Formula	Space group	System	Functional	Remark	Net moment [μB per atom]
Gd3Al5O12	Ia-3d	-	r²SCAN	-	1.05
MnPt₇Si₂	No. 139	uniaxial strain ε = -2% along [001]	SOGGA	-	0.42
ZrVS₂	No. 51	-	HSE06	-	0.43
Co₂Pd₅Ni₅	No. 12	-	PBEsol	-	0.73
NiCo₄Ge₂	No. 166	(0001) biaxial strain, ε = -0.75%	BEEF-vdW	-	0.29
CuCoF₄	No. 71	-	MGGAC	-	0.17
HfFe₂Al	No. 225	uniaxial strain ε = +2% along [110]	r²SCAN	-	0.92
Cu₂SnSiCl₁₂	No. 2	-	PBEsol	-	0.12
NaAc₂FeSe₆	No. 225	-	HSE12s	-	0.36
PbNiC₂O₆	No. 166	at 5 gigapascals	LAK	-	0.20
Lu₂Co₂O₃Se₂	No. 139	-	TM	not the ground state	0.54
Fe₃Pd₃Pt₂Ni₂	No. 6	using the Fe₃Co₃Pt₂Ni₂ cell parameters	PBEsol	-	1.14
CrGaSe₃	No. 11	ferromagnetic	TM	-	0.60
MnTe (manganese telluride)	No. 216	-	PBEsol	not the ground state	2.42
Ru₄IrCo	No. 156	uniaxial strain ε = -0.8% along [11-20]	r²SCAN	-	0.29
TiMnTe₄	No. 164	-	r2SCAN+rVV10	-	0.52
Cr₂TaHfC₄	No. 10	-	r2SCAN+rVV10	not the ground state	0.55
hexagonal triuranium octaoxide	-	Amm2 starting geometry	HSE12s	-	0.18
MoReS4	P-6m2	at 1 GPa	HLE17	-	0.15
Co₆PdNi	No. 25	-	r²SCAN	-	1.49
Fe₅Co₂Ni	No. 123	-	PBEsol	-	2.17
Ti₂MnPd₂CoAl₂	No. 115	-	PBEsol	doubtful	0.04
Lu₂CoCuO₆	No. 148	-	v2-sregTM	-	0.20
HfRuNi₄	No. 216	-	PBEsol	-	0.34